compound	space group	method	result
Sr3Pt4Sn4	I-43m, cubic	r²SCAN	number of electrons in occupied 5d states per Pt atom 9.2; occupied Pt 5d band center relative to the Fermi level -3.32 eV; number of electrons in occupied 5s states per Sn atom 1.5; occupied Sn 5s band center relative to the Fermi level -7.68 eV; number of electrons in occupied 5p states per Sn atom 3.0; occupied Sn 5p band center relative to the Fermi level -3.08 eV
Ba2AuGa	P21/m	r²SCAN	number of electrons in occupied 5p states per Ba atom 6.0; occupied Ba 5p band center relative to the Fermi level -14.29 eV; number of electrons in occupied 5d states per Au atom 9.7; occupied Au 5d band center relative to the Fermi level -4.68 eV; number of electrons in occupied 4s states per Ga atom 1.6; occupied Ga 4s band center relative to the Fermi level -5.82 eV